Calculated properties

[DFT-PBEsol] w-BN (space group P63mc), (11-20) surface, 7.6 Å film: E_vac − E_CBM = 2.77 eV [experiment: BN (cubic, F-43m): electron affinity = -0.3 eV]
[DFT-PBEsol] InGaSbAs (space group No. 156), (11-20) facet, 6.6 Å film: E_vac − E_CBM = 4.36 eV
[PBE0@PBE] matlockite-type SrFBr, (100) facet, 6.3 Å film: E_vac − E_CBM = 1.16 eV
[DFT-PBEsol] MgInAlO4 (space group No. 160), (11-20) facet, 8.2 Å film: E_vac − E_CBM = 3.87 eV
[rev-vdW-DF2] 1T-hafnium(IV) selenide (space group No. 164), atomically thin sheet, 4 layers: E_vac − E_CBM = 5.21 eV
[PBE+D3] ordered In0.5Ga0.5Se (space group No. 160), atomically thin sheet, 3 layers (remark: doubtful): E_vac − E_CBM = 4.91 eV
[HSE06@PBE] wurtzite aluminium nitride (space group No. 186), (11-20) facet, 9.3 Å film: E_vac − E_CBM = 2.48 eV [experiment: AlN (wurtzite, P63mc): electron affinity = 1.9 eV (298 K)]
[PBE+D3] Al3P2As (space group No. 44), (010) facet, 17.6 Å film: E_vac − E_CBM = 4.53 eV
[DFT-PBEsol] ordered GaP0.2As0.8 (space group No. 160), (11-20) facet, 6.0 Å film: E_vac − E_CBM = 4.91 eV
[hybrid DFT (HSE06)] H4FeMnO4 (space group P2/m), sheet, 2 layers (remark: not the ground state): E_vac − E_CBM = 1.02 eV
[DFT (r2SCAN)] α-quartz SiO2 (space group P3221), (0001) surface, 9.1 Å film: E_vac − E_CBM = 4.26 eV [experiment: SiO2 (amorphous): electron affinity = 0.9 eV (300 K, approximate)]
[r2SCAN+rVV10] AlBN2 (space group No. 156), (11-20) facet, 4.3 Å film: E_vac − E_CBM = 2.81 eV
[r2SCAN+rVV10] Mo2SeSTe2, atomically thin sheet (remark: doubtful): E_vac − E_CBM = 4.64 eV
[vdW-DF2] ordered Hf0.5Zr0.5S2 (space group No. 12), atomically thin sheet, 1 layer: E_vac − E_CBM = 5.47 eV
[r2SCAN+rVV10] La2GeBr2 (space group No. 166), atomically thin sheet, 3 layers: E_vac − E_CBM = 4.28 eV
[PBE+D3(BJ)] 3R-moly disulfide (space group No. 160), atomically thin sheet, 4 layers (remark: doubtful): E_vac − E_CBM = 4.41 eV [experiment: MoS2 (P63/mmc): electron affinity = 4 eV]
[HSE06@PBE] NaLaCd4P4 (space group No. 10), (100) facet, 7.0 Å film: E_vac − E_CBM = 2.91 eV
[rev-vdW-DF2] SnSi3 (space group C2/m), (100) surface, 13.2 Å film, hydrogen-capped: E_vac − E_CBM = 3.94 eV
[DFT (r2SCAN)] SnGeSi (space group No. 156), (11-20) facet, 8.3 Å film, hydrogen-capped: E_vac − E_CBM = 3.34 eV
[PBE+D3] akimotoite (magnesium metasilicate), (10-11) facet, 8.0 Å film: E_vac − E_CBM = 2.38 eV
[rSCAN] In2AlAs2Sb (space group No. 44), (010) facet, 8.6 Å film: E_vac − E_CBM = 4.02 eV
[vdW-DF-cx] zinc-blende cadmium monosulfide (space group No. 216), (110) facet, 8.4 Å film: E_vac − E_CBM = 4.50 eV [experiment: CdS (P63mc): electron affinity = 4.5 eV]
[DFT (r2SCAN)] BeZn2S2Se (space group No. 44), (010) facet, 16.7 Å film: E_vac − E_CBM = 2.87 eV
[DFT-PBEsol] Pb3Cd2SeTe4 (space group No. 166), (11-20) facet, 4.4 Å film: E_vac − E_CBM = 3.87 eV
[r2SCAN+D3(BJ)] aluminum(III) oxide, film, in (0001) orientation,, about 9 Å thick: E_vac − E_CBM = 1.35 eV
[DFT-PBEsol] 2H-SiC (space group P63mc), (10-10) surface, 8.0 Å film, hydrogen-capped: E_vac − E_CBM = 2.16 eV
[DFT (LDA)] InBAs2 (space group R3m), (11-20) surface, 3.8 Å film: E_vac − E_CBM = 4.24 eV
[DFT-PBEsol] W2MoS5Se, sheet (remark: doubtful): E_vac − E_CBM = 4.18 eV
[DFT-PBE] Hg2Zn2S3Se (space group No. 156), (11-20) facet, 6.1 Å film: E_vac − E_CBM = 4.34 eV
[DFT-PBE] trimagnesium diphosphide (space group No. 164), (11-20) facet, 6.2 Å film: E_vac − E_CBM = 3.92 eV
[DFT-PBEsol] orthorhombic magnesium silicon nitride, (100) facet, 13.2 Å film: E_vac − E_CBM = 2.58 eV
[DFT (LDA)] PbSnO2 (space group R3m), (11-20) surface, 3.8 Å film: E_vac − E_CBM = 2.85 eV